Calculated properties

[phonons alone in PBEsol, with the spins held in order, at 300 K] orthorhombic B4Mn2W (Immm): phonon-limited electron mean free path at 300 K = 15.5 nm, phonon-limited electrical resistivity at 300 K = 12.27 uOhm cm